Within RPBE//r²SCAN+rVV10, the reaction O-H* + O-In(acac)2* → (O)2In(acac)* + Hacac (later ligand exchange; following O-H* + In(acac)3 → O-In(acac)2* + Hacac; the grafted In is bonded to one O and one OH of the surface) on bixbyite-structure In2O3(111) surface hydroxylated with 3.4 bridge-bonded OH per nm² (surface cell area 1.78 nm²) (remark: not checked against measurements; may be largely strain) is found to have a reaction energy to the separated products of 1.20 eV, a reaction energy with products still adsorbed of 1.85 eV and an E_des (product) of -0.65 eV.
Within r²SCAN on r²SCAN+rVV10 geometries, the reaction Si-N + CH3OH → Si-OCH3 + H-N of one molecule with one Si-N bond in H-containing amorphous SiBCN (8 at.% H, simulated as Si28B24N54C8H10) (attack on the Si of one SiN4 unit, at a 1.84 Å bond selected for a low-lying TS and product, leaving N shared by 3 Si at 108° and 129° to that bond) (remark: the same calculation in r2SCAN+rVV10 missed its lab check on reaction energies; the glass is a bond-switching model; this glass's gap and easiest reactions may be those of defects) is found to have an energy change on reaction, starting from the free gas and the gas-free glass (negative when favoured) of -1.87 eV.
Within rev-vdW-DF2, AlH(CH3)2* dissociation to Al(CH3)2* and H* on the Al/Ni-terminated NiAl(110) surface at a preadsorbed PF3 coverage of 3.2 nm⁻² (0.94 nm² surface supercell) (remark: this method puts whole depositions too far uphill) is found to have a ΔE of reaction with adsorbates at infinite separation of -0.11 eV.
Within RPBE//r²SCAN+rVV10, the reaction O-H* + SiH2(NMe2)2 → O-SiH2(NMe2)* + HNMe2 (first ligand exchange) on hydroxylated α-cristobalite SiO2(101) (single silanols, 4.9 OH/nm²) (1.63 nm² surface cell) (remark: not checked against measurements; other bonds change too) is found to have a ΔE from infinitely separated reactants to infinitely separated products of -0.46 eV, a reaction energy from isolated reactants to adsorbed products (before desorption) of -0.72 eV and an energy cost of releasing the product molecule from the surface into the gas phase of 0.26 eV.
Within rev-vdW-DF2//r²SCAN+rVV10, the etch step *RuI + *I → RuI2(g) (the Ru is an adatom, and takes I from the terrace) on Ru(0001) + 1.0 I nm⁻² (terrace) (surface unit cell of 1.01 nm²) (remark: not checked against measurements; its electronic state is in doubt; the initial surface has a lower form) is found to have a ΔE_rxn (to adsorbed products) of 0.03 eV.
Within PBE0-D3(BJ) on r²SCAN+rVV10 geometries, the reaction Hf-O + HCl → Hf-Cl + H-O of one molecule with one Hf-O bond in HfAl2O5 (amorphous) (at one 3.89 Å bond picked for a low transition state and for a low product, with the attacked Hf bonded to 6 O, and the leaving O to 1 Al and 2 Hf at angles of 64°, 67° and 134° to the bond) (remark: the same calculation in r2SCAN+rVV10 missed its lab check on reaction energies; a learned potential made the glass; other bonds change too; the search is unsure in glasses with a metal; the molecule falls apart with no barrier; the attacked bond doesn't fully break; counted from a lower form of the glass) is found to have an energy change on reaction, starting from the free gas and the gas-free glass (negative when favoured) of -0.79 eV.
The reaction Sr-O + NH3 → Sr-NH2 + H-O of one molecule with one Sr-O bond in SrTiO3 (amorphous) (a 2.61-Å bond chosen so that the product is low in energy, with 8 O on the attacked Sr and 1 Ti plus 3 Sr on the leaving O at 87°, 104° and 159° to the bond) was studied in r²SCAN+rVV10 (remark: this method missed its lab check on reaction energies; a learned potential made the glass; other bonds change too; the search is unsure in glasses with a metal; the attacked bond doesn't fully break), where its energy change on reaction, starting from the free gas and the gas-free glass (negative when favoured) equals 0.12 eV.
Within r²SCAN+rVV10//rev-vdW-DF2, H atom transfer from adsorbed AlH2I to the Al-terminated Ni2Al3(10-11) surface, leaving AlHI* (remark: this method puts whole depositions too far uphill) is found to have a ΔE of reaction with adsorbates at infinite separation of 0.03 eV.